With LDA+U+SOC, we obtain for a Sn-on-vanadium substitution in calcium metavanadate (C2/m, #12) (substituted fraction x = 1/6) a calculated maximum bandgap in the neighbourhood of the Fermi energy of 2.792 eV and a calculated occupied-unoccupied gap of 0.000 eV. Calculations on RuAsP (P2/m, #10) with B3LYP (remark: doubtful: the k-points may have missed a band edge, or a crossing of bands) yield a calculated maximum bandgap in the neighbourhood of the Fermi energy of 1.216 eV and a calculated occupied-unoccupied gap of 1.216 eV. Experiment gives RuAsP (phase not stated) an optical gap of 0.8 eV (298 K, approximate, sintered powder, diffuse reflectance). With hybrid DFT (HSE06), we obtain for a Se-on-As substitution in Ga3InP3As (R3m, #160) (substituted fraction x = 1/4) a calculated maximum bandgap in the neighbourhood of the Fermi energy of 1.407 eV and a calculated occupied-unoccupied gap of 0.000 eV. With r2SCAN+D3(BJ), we obtain for Ga8PAs6Sb (Pm) a calculated maximum bandgap in the neighbourhood of the Fermi energy of 0.602 eV and a calculated occupied-unoccupied gap of 0.602 eV.